Calculations on the gas-phase EI fragmentation pathway NiOBr + e⁻ → NiBr + O⁺ + 2e⁻ with B2GP-PLYP-D3(BJ)//ωB97X-D3(BJ) (remark: not checked against measurements; the double hybrid and the other functionals disagree) yield a minimum energy thermochemically required for the reaction at 0 K of 16.15 eV. With r2SCAN-D4//ωB97X-D3(BJ), we obtain for the gas-phase dissociative electron attachment e⁻ + Ni(EtCp)(OH) → Ni(OH)⁻ + EtCp (remark: not checked against measurements; a ground state's spin is unsure) a minimum energy thermochemically required for the reaction at 0 K of 2.46 eV. Calculations on the gas-phase electron-impact dissociative ionization e + SiH2FBr → SiHFBr⁺ + H + 2e with CCSD(T)//ωB97X-D3(BJ) (remark: not checked against measurements) yield a minimum energy thermochemically required for the reaction at 0 K of 11.86 eV. Calculations on the gas-phase dissociative ionization e⁻ + WCp(CO)2 → WCp(CO) + CO⁺ + 2 e⁻ with r2SCAN-D4//ωB97X-D3(BJ) (remark: not checked against measurements; a ground state's spin is unsure) yield a minimum energy thermochemically required for the reaction at 0 K of 16.52 eV. Calculations on the gas-phase dissociative electron attachment e⁻ + Hf(vinyl)Cl3 → Hf(vinyl)Cl2⁻ + Cl with PBE0-D3(BJ)//ωB97X-D3(BJ) (remark: not checked against measurements) yield a minimum energy thermochemically required for the reaction at 0 K of 3.92 eV. With r2SCAN-D4//ωB97X-D3(BJ), we obtain for the gas-phase EI fragmentation pathway MgClBr + e⁻ → MgCl + Br⁺ + 2e⁻ (remark: not checked against measurements) a minimum energy thermochemically required for the reaction at 0 K of 15.90 eV. Calculations on the gas-phase dissociative electron attachment e⁻ + InMe2(NEt2) → InMe(NEt2)⁻ + CH3 with B2GP-PLYP-D3(BJ)//ωB97X-D3(BJ) (remark: not checked against measurements) yield a minimum energy thermochemically required for the reaction at 0 K of 1.05 eV. With r2SCAN-D4//ωB97X-D3(BJ), we obtain for the gas-phase electron-impact dissociative ionization e + SbOF → SbO⁺ + F + 2e (remark: not checked against measurements) a minimum energy thermochemically required for the reaction at 0 K of 12.91 eV. Calculations on the gas-phase dissociative electron attachment e⁻ + Ti(NCO)(OMe)3 → Ti(OMe)3⁻ + NCO with PBE0-D3(BJ)//ωB97X-D3(BJ) (remark: not checked against measurements) yield a minimum energy thermochemically required for the reaction at 0 K of 4.42 eV. Calculations on the gas-phase dissociative ionization e⁻ + TiEtCl2 → TiEtCl + Cl⁺ + 2 e⁻ with CCSD(T)//ωB97X-D3(BJ) (remark: not checked against measurements) yield a minimum energy thermochemically required for the reaction at 0 K of 17.86 eV. With ωB97M-V//ωB97X-D3(BJ), we obtain for the gas-phase electron-impact dissociative ionization e + CHF2CHF2 → CHF2CHF⁺ + F + 2e (parent molecule: 1,1,2,2-tetrafluoroethane) a minimum energy thermochemically required for the reaction at 0 K of 14.26 eV. Calculations on the gas-phase dissociative ionization e⁻ + Hf(OMe)4(NCMe) → Hf(OMe)4 + MeCN⁺ + 2 e⁻ (NCMe: acetonitrile) with B2GP-PLYP-D3(BJ)//ωB97X-D3(BJ) (remark: not checked against measurements) yield a minimum energy thermochemically required for the reaction at 0 K of 12.39 eV. Calculations on the gas-phase ion-pair formation e⁻ + SiH2(iBu) → SiH(iBu)⁺ + H⁻ + e⁻ with r2SCAN-D4//ωB97X-D3(BJ) (remark: not checked against measurements) yield a minimum energy thermochemically required for the reaction at 0 K of 9.92 eV. With r2SCAN-D4//ωB97X-D3(BJ), we obtain for the gas-phase dissociative electron attachment e⁻ + Nb(NEt2)2 → Nb(NEt2)⁻ + NEt2 (remark: not checked against measurements) a minimum energy thermochemically required for the reaction at 0 K of 3.13 eV. With B2GP-PLYP-D3(BJ)//ωB97X-D3(BJ), we obtain for the gas-phase dissociative ionization e⁻ + BHBr → BBr⁺ + H + 2 e⁻ (remark: not checked against measurements) a minimum energy thermochemically required for the reaction at 0 K of 12.32 eV. Calculations on the electron-induced dipolar dissociation of gaseous AlCl(OSiH3) into AlCl⁺ and SiH3O⁻ with CCSD(T)//ωB97X-D3(BJ) (remark: not checked against measurements) yield a minimum energy thermochemically required for the reaction at 0 K of 9.73 eV. With ωB97M-V//ωB97X-D3(BJ), we obtain for the gas-phase ion-pair formation e⁻ + ZrMeCl2 → ZrMeCl⁺ + Cl⁻ + e⁻ (remark: not checked against measurements) a minimum energy thermochemically required for the reaction at 0 K of 8.44 eV. Calculations on the gas-phase dissociative ionization e⁻ + ZrCl(NMe2)2 → ZrCl(NMe2)⁺ + NMe2 + 2 e⁻ with r2SCAN-D4//ωB97X-D3(BJ) (remark: not checked against measurements) yield a minimum energy thermochemically required for the reaction at 0 K of 9.98 eV. Calculations on the gas-phase dissociative ionization e⁻ + MoO(OEt) → MoO⁺ + OEt + 2 e⁻ with PBE0-D3(BJ)//ωB97X-D3(BJ) (remark: not checked against measurements; a ground state's spin is unsure; a structure keeps a stray imaginary mode) yield a minimum energy thermochemically required for the reaction at 0 K of 11.95 eV. With PBE0-D3(BJ)//ωB97X-D3(BJ), we obtain for the gas-phase dissociative ionization e⁻ + PdF3 → PdF2⁺ + F + 2 e⁻ (remark: not checked against measurements; a ground state's spin is unsure) a minimum energy thermochemically required for the reaction at 0 K of 13.26 eV. Calculations on the gas-phase dissociative ionization e⁻ + AsCl2(SMe) → AsCl2 + SMe⁺ + 2 e⁻ with ωB97M-V//ωB97X-D3(BJ) (remark: not checked against measurements) yield a minimum energy thermochemically required for the reaction at 0 K of 11.65 eV. With r2SCAN-D4//ωB97X-D3(BJ), we obtain for the gas-phase dissociative ionization e⁻ + BMe2(NHMe) → BMe(NHMe) + CH3⁺ + 2 e⁻ (remark: not checked against measurements) a minimum energy thermochemically required for the reaction at 0 K of 14.18 eV. Calculations on the gas-phase dissociative electron attachment e⁻ + WO2(NMe2)2 → WO(NMe2)2⁻ + O with r2SCAN-D4//ωB97X-D3(BJ) (remark: not checked against measurements) yield a minimum energy thermochemically required for the reaction at 0 K of 7.19 eV. With r2SCAN-D4//ωB97X-D3(BJ), we obtain for the gas-phase dissociative electron attachment e⁻ + SiF2(OtBu) → SiF2⁻ + OtBu (remark: not checked against measurements) a minimum energy thermochemically required for the reaction at 0 K of 2.60 eV. Calculations on electron-impact ion-pair formation of Sn⁺ and I⁻ from gas-phase SnI with CCSD(T)//ωB97X-D3(BJ) (remark: not checked against measurements) yield a minimum energy thermochemically required for the reaction at 0 K of 6.86 eV. Calculations on the gas-phase electron-impact dissociative ionization e + BiI3 → BiI2⁺ + I + 2e with r2SCAN-D4//ωB97X-D3(BJ) (remark: not checked against measurements) yield a minimum energy thermochemically required for the reaction at 0 K of 9.62 eV. Calculations on the gas-phase ion-pair formation e⁻ + MoCl2(OMe) → MoCl2⁻ + OCH3⁺ (rearranged) + e⁻ with ωB97M-V//ωB97X-D3(BJ) (remark: not checked against measurements) yield a minimum energy thermochemically required for the reaction at 0 K of 8.61 eV. With r2SCAN-D4//ωB97X-D3(BJ), we obtain for the gas-phase dissociative ionization e⁻ + CF3COMe → CF3CO + CH3⁺ + 2 e⁻ (parent molecule: 1,1,1-trifluoroacetone) a minimum energy thermochemically required for the reaction at 0 K of 13.69 eV. With B2GP-PLYP-D3(BJ)//ωB97X-D3(BJ), we obtain for the gas-phase dissociative electron attachment e⁻ + C6F12O → i-C3F7 + CF3CF2CO⁻ (parent molecule: perfluoro(2-methyl-3-pentanone)) (remark: not checked against measurements) a minimum energy thermochemically required for the reaction at 0 K of 1.49 eV. With B2GP-PLYP-D3(BJ)//ωB97X-D3(BJ), we obtain for the gas-phase dissociative ionization e⁻ + Al(tBu)Cl2 → Al(tBu)Cl + Cl⁺ + 2 e⁻ (remark: not checked against measurements) a minimum energy thermochemically required for the reaction at 0 K of 17.88 eV. With r2SCAN-D4//ωB97X-D3(BJ), we obtain for the gas-phase ion-pair formation e⁻ + GeMeEt → GeMe⁺ + C2H5⁻ + e⁻ (remark: not checked against measurements) a minimum energy thermochemically required for the reaction at 0 K of 9.90 eV. Calculations on the gas-phase dissociative electron attachment e⁻ + AlMe2(PH3) → AlMe(PH3) + CH3⁻ with B2GP-PLYP-D3(BJ)//ωB97X-D3(BJ) (remark: not checked against measurements) yield a minimum energy thermochemically required for the reaction at 0 K of 2.18 eV.